At the r2SCAN+rVV10 level, Na6TlTe2 (space group P3m1) shows a crystal density of 3.56 g/cm³, an energy above the lowest-energy combination of other phases of 61 meV/atom and an atomization energy per atom of 2.29 eV/atom.
According to r²SCAN, Na7Be8MnSiO4(AsO4)7 (space group C2) has a crystal density of 3.39 g/cm³ and an atomization energy per atom of 4.95 eV/atom.
At the r²SCAN level, NaSbO2 (space group C2/c) shows a crystal density of 4.12 g/cm³ and an atomization energy per atom of 3.91 eV/atom.
According to r²SCAN, Sr23SiO24 (space group Amm2) has a crystal density of 4.88 g/cm³, an energy above the lowest-energy combination of other phases of 76 meV/atom and an atomization energy per atom of 5.27 eV/atom.
At the r2SCAN+rVV10 level, Ag2HgSnTe4 (space group P3m1) shows a crystal density of 7.26 g/cm³, an energy above the lowest-energy combination of other phases of 83 meV/atom, an atomization energy per atom of 2.65 eV/atom and a total density of states (TDOS) at E_F of 0.42 per eV per atom.
At the PBEsol level, Ni6SnTe2 (space group I4mm) shows a crystal density of 9.06 g/cm³, an energy above the lowest-energy combination of other phases of 6 meV/atom and a total density of states (TDOS) at E_F of 0.59 per eV per atom.
At the r²SCAN level, Mn2Fe5AuN7 (space group R3m) shows a crystal density of 6.67 g/cm³, an energy above the lowest-energy combination of other phases of 86 meV/atom, an atomization energy per atom of 4.62 eV/atom and a total density of states (TDOS) at E_F of 0.24 per eV per atom.
According to r²SCAN, Y16Hf15Sb16 (space group I-42m) (no spin) has a crystal density of 8.41 g/cm³, an atomization energy per atom of 5.14 eV/atom and a total density of states (TDOS) at E_F of 0.76 per eV per atom.
At the r²SCAN level, BiRhWO6 (space group P3) shows a crystal density of 8.35 g/cm³ and an energy above the lowest-energy combination of other phases of 54 meV/atom.
According to HSEsol, La4Er2O9 (space group C2/m) has a crystal density of 7.49 g/cm³ and an energy above the lowest-energy combination of other phases of 29 meV/atom.
According to r2SCAN+rVV10, MoZn4In7Sn4Sb16 (space group P-4) has a crystal density of 5.70 g/cm³, an energy above the lowest-energy combination of other phases of 81 meV/atom, an atomization energy per atom of 2.86 eV/atom and a total density of states (TDOS) at E_F of 0.11 per eV per atom.
At the PBEsol level, L12 NbZn3 shows a crystal density of 8.23 g/cm³ and a total density of states (TDOS) at E_F of 0.33 per eV per atom.
At the r²SCAN level, Hf5In2H4 (space group I4/mmm) shows a crystal density of 11.20 g/cm³, an energy above the lowest-energy combination of other phases of 91 meV/atom, an atomization energy per atom of 4.50 eV/atom and a total density of states (TDOS) at E_F of 0.57 per eV per atom.
At the r2SCAN+D4 level, Hf4Bi2P3 (space group P63/mmc) shows a crystal density of 10.25 g/cm³ and a total density of states (TDOS) at E_F of 0.218 per eV per atom.
At the r²SCAN level, Ba2B3C15 (space group P63/mmc) shows a crystal density of 3.05 g/cm³, an energy above the lowest-energy combination of other phases of 54 meV/atom, an atomization energy per atom of 6.99 eV/atom and a total density of states (TDOS) at E_F of 0.24 per eV per atom.
At the r2SCAN+U level, Mn4Sb2O9 (space group P-3c1) shows a crystal density of 5.68 g/cm³ and an energy above the lowest-energy combination of other phases of 3 meV/atom.
At the r2SCAN+U+rVV10 level, Cu9O8(O2) (space group P-1) shows a crystal density of 6.46 g/cm³ and an energy above the lowest-energy combination of other phases of 65 meV/atom.
At the r²SCAN level, FePd (space group C2/m) shows a crystal density of 9.81 g/cm³, an energy above the lowest-energy combination of other phases of 63 meV/atom, an atomization energy per atom of 4.45 eV/atom and a total density of states (TDOS) at E_F of 0.54 per eV per atom.
According to r2SCAN+rVV10, HfTe (space group P-3m1) (no spin) has a crystal density of 9.21 g/cm³, an atomization energy per atom of 4.92 eV/atom and a total density of states (TDOS) at E_F of 0.878 per eV per atom.
According to r2SCAN+rVV10, Cd14TiTe16 (space group P-421m) has a crystal density of 5.67 g/cm³, an energy above the lowest-energy combination of other phases of 37 meV/atom and an atomization energy per atom of 2.56 eV/atom.
At the r²SCAN level, MoBeSi (space group Pnma) shows a crystal density of 6.08 g/cm³, an energy above the lowest-energy combination of other phases of 127 meV/atom, an atomization energy per atom of 4.99 eV/atom and a total density of states (TDOS) at E_F of 0.06 per eV per atom.
According to r²SCAN, Pd2AlGe (space group P21) has a crystal density of 8.73 g/cm³, an energy above the lowest-energy combination of other phases of 82 meV/atom, an atomization energy per atom of 4.51 eV/atom and a total density of states (TDOS) at E_F of 0.33 per eV per atom.
According to HSEsol, half-Heusler MgNiSb (space group F-43m) has a crystal density of 6.39 g/cm³ and an energy above the lowest-energy combination of other phases of -37 meV/atom.
At the r2SCAN+rVV10 level, Li2CdAl4Te8 (space group C2) shows a crystal density of 4.49 g/cm³, an energy above the lowest-energy combination of other phases of 15 meV/atom and an atomization energy per atom of 3.32 eV/atom.